Calculated properties

HSE06 run on Hf4Mn2Fe3Co3 in P-1 (remark: doubtful: it includes the strain energy of another functional's geometry) finished: enthalpy of formation = -0.02 eV atom⁻¹
HISS run on Pb3Sn2S4Se in I4mm, (100) surface, 8.3 Å film finished: calculated electronic band gap = 1.44 eV
HSE06+D3(BJ) run on W4MoS6Te4 in Cm, sheet, 1 layer (remark: doubtful) finished: E_vac − E_CBM = 3.35 eV
r²SCAN+rVV10 run on ordered W0.5Mo0.5SSe in Pmn2_1, #31, substitutional gallium impurity at the tungsten site (GaW), 1 in 4 finished: a-axis lattice constant = 3.297 Å, unit cell dimension b = 12.90 Å, cell length c = 5.669 Å, mean dopant-site bond length (CN = 6) = 2.511 Å, relative change in volume per atom = 2.871 %
PET-MAD-S 1.6 (machine-learned potential) run on Al9Sc2Mg in P4/mmm, #123, neutral aluminum-on-scandium antisite (AlSc), 48-atom cell, from the pure elements finished: formation enthalpy = 2.24 eV
MS0 run on RuWTi2 in P4/mmm, #123, (110) facet, 10.9 Å film (remark: doubtful: it includes the strain energy of another functional's geometry) finished: surface energy per unit area = 2.90 J/m²
rev-vdW-DF2 run on ordered InGaTe0.5S2.5 in Cm, #8 finished: median optical transition energy = 4.624 eV, mixing energy relative to InGaS3 and InGaTe3 in the Cmc21 structure = 13.99 meV atom⁻¹, hole effective mass (harmonic mean over directions) = 0.489 m_e
r2SCAN run on InTi4C2P in P-6m2, #187 finished: a-axis lattice constant = 3.159 Å, cell length c = 12.80 Å, density ρ = 5.421 g/cm³, average distance from each atom to its closest neighbor = 2.296 Å, minimum distance between any two atoms = 2.120 Å
r²SCAN+rVV10 run on Cu3NiSr2Si2 in P3m1, #156, (11-20) facet, 4.1 Å film finished: mean density of states in a window of roughly ±0.2 eV centred on EF = 0.586 states/eV per atom
r2SCAN run on AlPd2Sr in Pmmn, #59, (010) facet, 13.7 Å film finished: surface energy per unit area = 1.14 J/m²
LDA run on Al4Ir3 in R-3m, #166, (0001) facet, 6.7 Å film (remark: doubtful: it includes the strain energy of another functional's geometry) finished: surface energy per unit area = 1.78 J/m²
r²SCAN+D3(BJ)-ATM run on LuRbFr2F6 in Fm-3m, #225, substitutional oxygen impurity at the fluorine site (OF), 1 in 18 finished: total spin magnetic moment of the cell = 1 Bohr magnetons, maximum site-projected spin moment = 0.869 Bohr magnetons